Computed values

With DFT-r2SCAN, we obtain for an O atom (bonded to 1 Ga and 3 Zn; 2.78 Å from the defect) at an O vacancy holding one H (charge -1; as H on metal; the missing O was bonded to 3 In and 1 Ga; nearest metals Ga at 1.5 Å, Zn at 1.9 Å, Ga at 2.2 Å, Zn at 3.2 Å and Ga at 3.3 Å) in InGaZnO₄ with an amorphous structure (remark: not checked against measurements; a learned potential made the glass; metals trap two of the electrons, and in HSE06 such forms are almost never as stable as charge +1; without the cell's charged background, about 0.2 eV higher per unit of positive charge; with the core hole its sign may differ) an O 1s binding energy shift in the initial-state approximation, relative to the O mean in the pristine film of 0.00 eV and an initial-state O 1s core-level shift (CLS) from the same atom's binding energy in the pristine structure of -0.45 eV.